{"compound": "wurtzite AlN", "space_group": "P63mc", "system": "oxygen-on-nitrogen substitution", "method": "r²SCAN, between its own band edges", "defect's donor level by r2SCAN alone, below the conduction-band bottom [eV]": 0.32, "defect's acceptor level by r2SCAN alone, above the valence-band top [eV]": 4.59, "defect's deepest level by r2SCAN alone, from the nearer band edge [eV]": 0.32}